compound; space group; functional; remark; magnetic moment [μB/atom]
CeZr2Pb; Cmcm; r²SCAN; the magnetic order is undecided; 0.3
Ba4In2O; I41/amd; r²SCAN; -; 0.0
BaTi5O11; P21/c; r2SCANh; -; 0.0
Al₂TeSe₂; No. 109; rev-vdW-DF2; -; 0.0
In₈Mg; No. 139; rev-vdW-DF2; -; 0.0
huntite-type NdFe₃B₄O₁₂; -; r2SCAN+U; 4f moments left out; 0.0
NbGdNaKO₅; No. 129; r²SCAN; the magnetic order is undecided; 0.8
geikielite (TiMgO₃); No. 148; HSE; -; 0.0
TaTe₅; No. 63; r2SCAN+rVV10; -; 0.0
O3-type CrNaS₂; -; r²SCAN; the magnetic order is undecided; 0.8
SnIn₄Sb₂Se; No. 121; r2SCAN+rVV10; -; 0.0
AlKSiO₄; No. 159; HSE; -; 0.0
Ca2N; R-3m; r²SCAN; -; 0.0
quadruple perovskite Ru₄Cu₃SrO₁₂; -; r²SCAN; -; 0.2
Mn₅GeSi₂; No. 38; r²SCAN; -; 1.8
SnAg₂Cl₆; No. 58; HSE; -; 0.0
SiSe; No. 36; r²SCAN; -; 0.0
Mo₅As₄; No. 87; r²SCAN; -; 0.0
YLi₄P₂; No. 166; r2SCAN+D4; -; 0.0
GaTi₄C₂; No. 194; r2SCAN+rVV10; -; 0.0
V₅Ba₅O₁₄; No. 164; r²SCAN; -; 0.0
La₂C₂Se; No. 15; HSE; -; 0.0
BiGe4Te5; R-3m; r²SCAN; -; 0.0
ZnAgBa; No. 187; r²SCAN; -; 0.0